DFT results

Calculations on samarium trifluoride (SmF3) (Pnma) with r2SCAN (remark: 4f levels left out) yield a pressure derivative of the band gap of 49.4 meV/GPa, a calculated volumetric deformation potential of the energy gap of -6.20 eV, a calculated volume deformation potential of the minimum direct band gap of -6.13 eV and a bulk modulus (K) of 125 GPa.

Calculations on NiSb2F8·6H2O (P21/c) with r2SCAN+U+rVV10 yield an electron mass in a direction 19° away from the perpendicular to the b–c plane of 11 m₀ and an electron effective mass in a direction tilted 19 degrees from the c axis of 30 m₀.